## zircon-type HfSiO4, vacancy-hydrogen pair (v_Hf–H_i), charge 0, spin 1/2, about C1 symmetry, nucleus: Si with 4 O at 1.60 to 1.70 Å, 1.7 Å from the atom with the most spin
r2SCAN on HSE06 geometries results
remark: this charge is never the stable one
integrated spin magnetization in the atom's Voronoi volume: -0.010 electrons

## gas-phase reaction MoO2Br2 + Si(OH)(NH2)3 → MoO2(OSi(NH2)3)Br + HBr, second reactant: a molecular model of a silanol on nitride; surface modeled: silicon nitride
transition-state theory with Eckart tunneling on ωB97M-V//ωB97X-D3(BJ) results
remark: not checked against measurements; another of the model's groups binds in the highest saddle, which may lie too low
common logarithm of the high-pressure limiting rate coefficient in cm³ molecule⁻¹ s⁻¹ at 100 °C: -16.2
common logarithm of the high-pressure limiting rate coefficient in cm³ molecule⁻¹ s⁻¹ at 200 °C: -16.4
common logarithm of the high-pressure limiting rate coefficient in cm³ molecule⁻¹ s⁻¹ at 300 °C: -16.5
common logarithm of the high-pressure limiting rate coefficient in cm³ molecule⁻¹ s⁻¹ at 400 °C: -16.6

## 2H-stacked MoSe2 (P63/mmc) in which vanadium substitutes for 2% of the molybdenum atoms (impurity density 3.2×10²⁰ cm⁻³), bulk layered crystal, periodic array of neutral dopants, at the undoped r2SCAN+rVV10 lattice, no spin-orbit coupling
LAK on r2SCAN+rVV10 geometries results
remark: the same calculation in HSE06 missed its lab check
optical effective mass along c of the undoped host in the rigid-band approximation at the same hole concentration: 1.14 m_0
hole optical effective mass perpendicular to c from the rigid bands of the pristine host at equal carrier density: 0.869 m_0

## an interstitial O2 molecule in amorphous In-Ga-Zn oxide (In:Ga:Zn = 5:1:3), at a site beside a void where it rests at charge 0 as a triplet O2 molecule, with O bonded to no metal, and O bonded to no metal, Fermi level at the conduction band minimum, against O2 gas
DD-PBE0 results
remark: a learned potential made the glass; not checked against measurements, and a related check on crystals missed; without dispersion; one site in one model
energy required to form the defect in charge state 0: 0.82 eV
energy required to form the defect in charge state -1: 0.09 eV

## the transition state for diffusion of O into the Al/Sc-terminated Al3Sc(111) surface, the most weakly bound atom of an adsorbed layer of 10.3 O atoms/nm² (9 per cell), with the others left on the surface, between its most stable site up to 2.15 Å deep and that 2.15 to 4.3 Å deep
rev-vdW-DF2 results
remark: the layer reconstructs the surface, and other reconstructions may be lower
largest O-induced displacement of a host atom (all O atoms in the cell combined): 0.75 Å
host-lattice strain energy per cell due to all O atoms: 1.96 eV

## gas-phase dissociative electron attachment e⁻ + Ru(EtCp)Me(CO) → Ru(EtCp)(CO)⁻ + CH3
r2SCAN-D4//ωB97X-D3(BJ) results
remark: not checked against measurements
thermochemical onset at 0 K: 1.11 eV

## diamond-cubic Ge, interstitial phosphorus atom (P_i), charge +1, no free-carrier scattering
r2SCAN + T-matrix and Boltzmann transport results
remark: this method missed its lab check on dopants that give free carriers; rough, as it's largely extrapolated to long waves
lattice thermal conductivity κ_L (300 K, 1e21 defects/cm³): 5.87 W/mK

## Cl-covered Si(001)-2×1, reaction PH3(g) + Cl* → PH2* + HCl(g) (exchange with a surface group; the two bonds swap partners) at a surface Ge atom next to Ge, 2.36 nm² cell
rev-vdW-DF2//r2SCAN+rVV10 results
remark: not checked against measurements
energy of adsorption before reaction, with negative values for bound states: -0.13 eV
reaction energy from separated reactants to separated products: 0.15 eV
product-complex energy relative to the separated reactants (products adsorbed, not yet desorbed): 0.46 eV

## 6-cation-layer rutile (P42/mnm) TiO2(100) slab in vacuum, 2×2 cell, with 3 × (O replaced by NH) on each face per 54 Å² cell
r2SCAN+rVV10 results
remark: not checked against measurements
tensile surface stress along the 5.90 Å in-plane lattice vector (compression negative): 0.32 N/m
diagonal component of the surface stress tensor perpendicular to the 5.90 Å lattice vector (tension taken as positive): -1.62 N/m
surface shear stress magnitude along the 5.90 Å cell vector: 0.01 N/m

## gas-phase reaction SiMe3(NEt2) + NH3 → SiMe3(NH2) + HNEt2
transition-state theory on ωB97M-V//PBE0-D3(BJ) results
remark: not checked against measurements; the barrier from the reactants' complex may be much higher
log10 of the pseudo-first-order rate coefficient (s⁻¹) at 200 °C under 100 Pa of the co-reactant: -14.1
log10 of the pseudo-first-order rate coefficient (s⁻¹) at 300 °C under 100 Pa of the co-reactant: -11.4
log10 of the pseudo-first-order rate coefficient (s⁻¹) at 400 °C under 100 Pa of the co-reactant: -9.4

## amorphous In-Ga-Zn oxide (In:Ga:Zn = 10:1:1), 6 Zn atoms, defect-free, quenched sample 3
r2SCAN meta-GGA results
remark: not checked against measurements; a learned potential made the glass
σ of the initial-state Zn 1s CLS over atoms: 0.27 eV
min. Zn 1s ΔE_B (initial state, vs. mean): -0.49 eV
largest upward shift of the Zn 1s core-level binding energy from its site-averaged value (initial-state model): 0.43 eV

## OH-terminated α-quartz SiO2(0001) with 9.7 OH nm⁻² as geminal silanols, Ta atom (bonded to 5 Cl, and to O of the surface) of intact adsorbed TaCl5, coverage 0.70 per nm²
PBEsol ΔSCF on r2SCAN+rVV10 geometries results
remark: its lab check passed, but had no case like this; its calibration, in a metal, may not carry over; less sure for a transition metal in a compound
Ta 4f7/2 binding energy (referenced to the vacuum level of the adsorbate-free surface, calibrated to one measured line): 32.37 eV